Simulation summary

[DD-PBE0 on HSE06 geometries] hexagonal GaN, antimony substituting for gallium (Sb_Ga), charge +1, spin 1/2, about C3v symmetry, nucleus: Ga with 4 N at 1.93 to 1.96 Å, 1.96 Å from the atom with the most spin, mean of 3 alike (remark: the isotropic part lacks core polarization): A_iso(⁶⁹Ga) = -12.0 MHz, dipolar hyperfine coupling T(⁶⁹Ga) (A∥ = A_iso + 2T) = 1.24 MHz
[r2SCAN on HSE06 geometries] β-Ga2O3 (space group C2/m), copper substituting for gallium (Cu_Ga), charge +1, spin 3/2, on the Ga site with 6 O at a mean 2.00 Å, about Cs symmetry, nucleus: Ga with 4 O at 1.81 to 1.93 Å, 3.48 Å from the atom with the most spin, mean of 2 alike (remark: the isotropic part lacks core polarization; in a test radical the isotropic part was over 25% off the all-electron value): A_iso(⁶⁹Ga) = -20.0 MHz, dipolar hyperfine coupling T(⁶⁹Ga) (A∥ = A_iso + 2T) = 0.32 MHz